DFT results

[GGA-PBEsol] Mg-Si co-doped wurtzite GaN with 16.7% Mg and 16.7% Si on the cation sites, (0001)-oriented film at +2% biaxial strain, single Ga32Mg8Si8N48 special quasirandom structure (remark: not checked against measurements): longitudinal sound speed along c at open circuit = 7.93 km/s
[GGA-PBEsol] w-AlN:Er with Er at 8.33% of cation sites, fully relaxed, single Al44Er4N48 SQS: longitudinal sound speed along c at open circuit = 9.16 km/s
[LDA] w-Al0.75Sc0.25N:Ga with Ga at 16.7% of cation sites, fully relaxed, single Al28Sc12Ga8N48 SQS: longitudinal sound speed along c at open circuit = 8.61 km/s
[GGA-PBEsol] Mg-Si co-doped wurtzite GaN with 8.33% Mg and 8.33% Si on the cation sites, fully relaxed, single Ga40Mg4Si4N48 SQS (remark: not checked against measurements): longitudinal sound speed along c at open circuit = 8.06 km/s
[GGA-PBEsol] w-GaN:Er with Er at 25% of cation sites, fully relaxed, single Ga36Er12N48 SQS (remark: not checked against measurements): longitudinal sound speed along c at open circuit = 6.04 km/s
[LDA] wurtzite GaN with 8.33% of the anions replaced by As, Ga48N44As4 periodic cell, no epitaxial constraint, relaxed lattice (remark: not checked against measurements): longitudinal sound speed along c at open circuit = 7.75 km/s
[r2SCAN+rVV10] w-GaN:Sc with Sc at 8.33% of cation sites, (0001)-oriented film at +2% biaxial strain, single Ga44Sc4N48 special quasirandom structure (remark: not checked against measurements): longitudinal sound speed along c at open circuit = 7.59 km/s
[r²SCAN] Zn-Zr co-doped wurtzite AlN with 8.33% Zn and 8.33% Zr on the cation sites, fully relaxed, single Al40Zn4Zr4N48 SQS: longitudinal sound speed along c at open circuit = 9.63 km/s
[LDA] wurtzite AlN with In on 33.3% of the cation sites, (0001) film at +2% biaxial strain, one quasi-random Al32In16N48 cell (remark: not checked against measurements): longitudinal sound speed along c at open circuit = 8.04 km/s
[HSE] hexagonal wurtzite Al0.67Sc0.33N with a cation-site Ti fraction of 8.33% and an anion-site C fraction of 8.33%, fully relaxed, single Al28Sc16Ti4C4N44 SQS: longitudinal sound speed along c at open circuit = 8.45 km/s
[LDA] zirconium-doped wurtzite AlN (6.25% of the cation sites) with 2.08% compensating cation vacancies, (0001)-oriented film at +1% biaxial strain, single Al44Zr3N48 special quasirandom structure (remark: not checked against measurements): longitudinal sound speed along c at open circuit = 9.75 km/s
[r²SCAN] w-AlN:B with B at 16.7% of cation sites, fully relaxed, single Al40B8N48 SQS: longitudinal sound speed along c at open circuit = 11.19 km/s
[r2SCAN+rVV10] Zn-Sn co-doped wurtzite GaN with 8.33% Zn and 8.33% Sn on the cation sites, fully relaxed, single Ga40Zn4Sn4N48 SQS (remark: not checked against measurements): longitudinal sound speed along c at open circuit = 7.75 km/s
[GGA-PBEsol] w-GaN:La with La at 4.17% of cation sites, fully relaxed, single Ga46La2N48 SQS (remark: not checked against measurements): longitudinal sound speed along c at open circuit = 7.57 km/s
[r²SCAN] w-Zn0.67Mg0.33O:Be with Be at 16.7% of cation sites, fully relaxed, single Zn24Mg16Be8O48 SQS (remark: not checked against measurements): longitudinal sound speed along c at open circuit = 7.25 km/s
[LDA] w-GaN:Gd with Gd at 8.33% of cation sites, (0001)-oriented film at +1% biaxial strain, single Ga44Gd4N48 special quasirandom structure (remark: not checked against measurements): longitudinal sound speed along c at open circuit = 7.22 km/s
[GGA-PBEsol] w-AlN:Sc with Sc at 41.7% of cation sites, (0001)-oriented film at -3% biaxial strain, single Al28Sc20N48 special quasirandom structure (remark: not checked against measurements): longitudinal sound speed along c at open circuit = 8.66 km/s
[r2SCAN+rVV10] wurtzite GaN with Si on 6.25% of the cation sites and compensating vacancies on 2.08% of the cation sites, stress-free, one quasi-random Ga44Si3N48 cell (remark: not checked against measurements): longitudinal sound speed along c at open circuit = 8.23 km/s
[HSE] Ca-Sn co-doped wurtzite GaN with 16.7% Ca and 16.7% Sn on the cation sites, fully relaxed, single Ga32Ca8Sn8N48 SQS (remark: not checked against measurements): longitudinal sound speed along c at open circuit = 6.91 km/s
[LDA] Be-Si co-doped wurtzite AlN with 12.5% Be and 12.5% Si on the cation sites, fully relaxed, single Al36Be6Si6N48 SQS: longitudinal sound speed along c at open circuit = 10.88 km/s
[r2SCAN+rVV10] hafnium-doped wurtzite AlN (6.25% of the cation sites) with 2.08% compensating cation vacancies, (0001)-oriented film at -2% biaxial strain, single Al44Hf3N48 special quasirandom structure (remark: not checked against measurements): longitudinal sound speed along c at open circuit = 10.06 km/s
[r2SCAN+rVV10] wurtzite AlN with Mg on 16.7% of the cation sites and Ti on 16.7% of the cation sites, (0001) film at -1% biaxial strain, one quasi-random Al32Mg8Ti8N48 cell (remark: not checked against measurements): longitudinal sound speed along c at open circuit = 9.68 km/s
[HSE] Ca-Ge co-doped wurtzite GaN with 25% Ca and 25% Ge on the cation sites, fully relaxed, single Ga24Ca12Ge12N48 SQS (remark: not checked against measurements): longitudinal sound speed along c at open circuit = 7.13 km/s
[LDA] Li-Y co-doped wurtzite ZnO with 4.17% Li and 4.17% Y on the cation sites, fully relaxed, single Zn44Li2Y2O48 SQS (remark: not checked against measurements): longitudinal sound speed along c at open circuit = 6.27 km/s
[r2SCAN+rVV10] Mg-substituted wurtzite AlN, 12.5% on cation sites, with 4.17% of N sites vacant to compensate, fully relaxed, single Al42Mg6N46 SQS: longitudinal sound speed along c at open circuit = 10.34 km/s
[LDA] w-GaN:La with La at 8.33% of cation sites, (0001)-oriented film at -3% biaxial strain, single Ga44La4N48 special quasirandom structure (remark: not checked against measurements): longitudinal sound speed along c at open circuit = 7.65 km/s
[HSE] hexagonal wurtzite Al0.75Sc0.25N with a cation-site Zn fraction of 4.17% and an anion-site O fraction of 4.17%, fully relaxed, single Al34Sc12Zn2N46O2 SQS: longitudinal sound speed along c at open circuit = 9.19 km/s
[HSE] wurtzite AlN with Ti on 4.17% of the cation sites and C on 4.17% of the anion sites, stress-free, one quasi-random Al46Ti2C2N46 cell: longitudinal sound speed along c at open circuit = 10.82 km/s
[GGA-PBEsol] w-AlN:Sc with Sc at 33.3% of cation sites, (0001)-oriented film at -2% biaxial strain, single Al32Sc16N48 special quasirandom structure (remark: not checked against measurements): longitudinal sound speed along c at open circuit = 8.93 km/s
[GGA-PBEsol] wurtzite GaN with Zn on 12.5% of the cation sites and Mo on 4.17% of the cation sites, stress-free, one quasi-random Ga40Zn6Mo2N48 cell (remark: not checked against measurements; the gap is narrow, which makes responses unsure): longitudinal sound speed along c at open circuit = 7.42 km/s
[GGA-PBEsol] hexagonal wurtzite AlN with a cation-site Si fraction of 8.33% and an anion-site C fraction of 8.33%, fully relaxed, single Al44Si4C4N44 SQS: longitudinal sound speed along c at open circuit = 10.83 km/s
[r²SCAN] w-BeO:Mg with Mg at 4.17% of cation sites, fully relaxed, single Be46Mg2O48 SQS (remark: not checked against measurements): longitudinal sound speed along c at open circuit = 12.34 km/s